First-principles data

* bare Ru(0001) following oxygen adsorption, 11.9 × 10¹⁴ cm⁻² O added, reaction O(g) → O(surface), A = 0.76 nm² per surface cell: r2SCAN+rVV10 (remark: this method missed its lab check) cumulative average reaction energy up to this coverage, starting from zero -5.52 eV
* Cl/Ge(100), coverage 12.5 Cl nm⁻², adsorbed on the clean p(2×2) buckled-dimer reconstruction, reaction Cl(g) → Cl(surface), A = 1.28 nm² per surface cell: RPBE//r2SCAN+rVV10 (remark: r2SCAN+rVV10 missed its lab check on metals; a rebuilt layer, which a real surface needn't reach) cumulative average reaction energy up to this coverage, starting from zero -2.62 eV
* α-quartz SiO$_2$(0001) with a geminal silanol density of 9.7 nm⁻², after 0.7 nm⁻² of surface OH was swapped for F, reaction OH(surface) + HF(g) → F(surface) + H2O(g), A = 1.44 nm² per surface cell: HSE06//r2SCAN+rVV10 (remark: not checked against measurements) cumulative average reaction energy up to this coverage, starting from zero -0.13 eV
* HF-dosed hydroxylated m-HfO$_2$(001), 7.6 bridging OH/nm² before dosing and 5.7 HF/nm² adsorbed, reaction HF(g) → HF(surface, split or whole), A = 1.05 nm² per surface cell: HSE06//r2SCAN+rVV10 (remark: not checked against measurements; a rebuilt layer, which a real surface needn't reach) cumulative average reaction energy up to this coverage, starting from zero -1.27 eV, avg. reaction energy, initial coverage 3.8 nm⁻², final coverage as stated -1.10 eV
* initially bare Al(110), after adsorbing 1.1 Cl per nm², reaction 1/2 Cl2(g) → Cl(surface), 0.90 nm² cell: RPBE//r2SCAN+rVV10 (remark: r2SCAN+rVV10 missed its lab check) cumulative average reaction energy up to this coverage, starting from zero -2.17 eV
* Cl-capped Si(100)-(2×1) dimer surface, one Cl per dimer atom, after F substitution of 5.1 Cl per square nanometre, reaction Cl(surface) + HF(g) → F(surface) + HCl(g), A = 1.18 nm² per surface cell: RPBE//r2SCAN+rVV10 (remark: r2SCAN+rVV10 missed its lab check on metals) cumulative average reaction energy up to this coverage, starting from zero -0.25 eV, avg. reaction energy, initial coverage 3.4 nm⁻², final coverage as stated -0.21 eV
* initially bare Cu(100), after adsorbing 7.9 N per nm², reaction N(g) → N(surface), 1.01 nm² cell: r2SCAN+rVV10 (remark: this method missed its lab check) cumulative average reaction energy up to this coverage, starting from zero -4.74 eV
* rearranged form of bare β-Ga2O3(010), after replacing 5.1 O per nm² by S, reaction O(surface) + 1/2 S2(g) → S(surface) + 1/2 O2(g), A = 1.37 nm² per surface cell: RPBE//r2SCAN+rVV10 (remark: not checked against measurements) cumulative average reaction energy up to this coverage, starting from zero 0.71 eV
* fluorinated ZnO(10$\bar{1}$0) (wurtzite, rearranged, with F) following O → 2 F substitution at 1.5 sites/nm², reaction O(surface) + 2 HF(g) → 2 F(surface) + H2O(g), A = 1.34 nm² per surface cell: rev-vdW-DF2//r2SCAN+rVV10 (remark: not checked against measurements; a rebuilt layer, which a real surface needn't reach) cumulative average reaction energy up to this coverage, starting from zero -1.28 eV, avg. reaction energy, initial coverage 0.7 nm⁻², final coverage as stated -1.34 eV
* initially unpassivated InP(110) with chlorine adsorbed to an areal density of 10.9 atoms/nm², reaction 1/2 Cl2(g) → Cl(surface), A = 1.47 nm² per surface cell: rev-vdW-DF2//r2SCAN+rVV10 (remark: r2SCAN+rVV10 missed its lab check on metals; a rebuilt layer, which a real surface needn't reach) cumulative average reaction energy up to this coverage, starting from zero -1.58 eV, avg. reaction energy, initial coverage 8.2 nm⁻², final coverage as stated -1.46 eV
* pristine GaN(10$\bar{1}$0) after adsorption of 2.0 HCl/nm², reaction HCl(g) → HCl(surface, split or whole), A = 0.99 nm² per surface cell: (RPA+rSE)@PBEsol//r2SCAN+rVV10 (remark: not checked against measurements) cumulative average reaction energy up to this coverage, starting from zero -3.14 eV
* initially unpassivated NiAl(110) with sulfur adsorbed to an areal density of 4.3 atoms/nm², reaction H2S(g) → S(surface) + H2(g), A = 0.92 nm² per surface cell: r2SCAN+rVV10 (remark: this method missed its lab check) cumulative average reaction energy up to this coverage, starting from zero -1.80 eV
* bare Mo(110) following sulfur adsorption, 3.6 × 10¹⁴ cm⁻² S added, reaction H2S(g) → S(surface) + H2(g), A = 0.84 nm² per surface cell: r2SCAN+rVV10 (remark: this method missed its lab check) cumulative average reaction energy up to this coverage, starting from zero -3.31 eV
* initially bare Si0.5Ge0.5(100), with buckled dimers (p(2×2)), after adsorbing 4.9 Br per nm², reaction HBr(g) → Br(surface) + 1/2 H2(g), 1.23 nm² cell: HSE06//r2SCAN+rVV10 (remark: r2SCAN+rVV10 missed its lab check on metals; one random arrangement of the alloy) cumulative average reaction energy up to this coverage, starting from zero -1.46 eV
* initially clean amorphous InGaZnO$_4$ with 15.5 adsorbed H atoms per nm², reaction H(g) → H(surface), A = 1.16 nm² per surface cell: r2SCAN+rVV10 (remark: not checked against measurements; a rebuilt layer, which a real surface needn't reach; electrons probably enter the slab's conduction band, so it's sensitive to the cell and method; one patch of a glass that a learned potential made) cumulative average reaction energy up to this coverage, starting from zero -2.62 eV
* initially bare AlN(10-10), after adsorbing 19.4 F per nm², reaction 1/2 F2(g) → F(surface), 0.93 nm² cell: RPBE//r2SCAN+rVV10 (remark: not checked against measurements; a rebuilt layer, which a real surface needn't reach) cumulative average reaction energy up to this coverage, starting from zero -3.42 eV, avg. reaction energy, initial coverage 13.0 nm⁻², final coverage as stated -2.93 eV
* initially bare α-Al2O3(0001), after replacing 2.9 O per nm² by 2 F each, reaction O(surface) + 2 HF(g) → 2 F(surface) + H2O(g), 1.37 nm² cell: HSE06//r2SCAN+rVV10 (remark: not checked against measurements) cumulative average reaction energy up to this coverage, starting from zero -2.72 eV, avg. reaction energy, initial coverage 0.7 nm⁻², final coverage as stated -2.81 eV
* initially clean anatase TiO$_2$(101) after adsorption of 7.8 HCl/nm², reaction HCl(g) → HCl(surface, split or whole), A = 1.16 nm² per surface cell: HSE06//r2SCAN+rVV10 (remark: not checked against measurements) cumulative average reaction energy up to this coverage, starting from zero -0.68 eV, avg. reaction energy, initial coverage 5.2 nm⁻², final coverage as stated -0.10 eV